DFT results

compound; case; functional; remark; reaction energy of the conversion [eV]
clean Sc2O3(111) slab with the bixbyite structure; reaction Sc* + BCl3(g) → [1 B in Sc's place]* + ScCl3(g) at a top Sc atom (originally bonded to 5 O), 1.67 nm² surface cell; HSE06-D3(BJ)//r2SCAN+rVV10; not checked against measurements; 1.53
bare CaO(100); reaction Ca* + SiF4(g) → [1 Si in Ca's place, with 2 F adsorbed]* + CaF2(g) at a top Ca atom (originally bonded to 5 O), 1.37 nm² cell; r2SCAN+rVV10; not checked against measurements; 0.51
pristine CoO(100) surface; reaction Co* + MoF6(g) → [1 Mo in Co's place, with 4 F adsorbed]* + CoF2(g) at a top Co atom (originally bonded to 5 O), 1.42 nm² surface cell; RPBE//r2SCAN+rVV10; "not checked against measurements; its electronic state is in doubt; the new atom lies far from the old one's site"; -0.89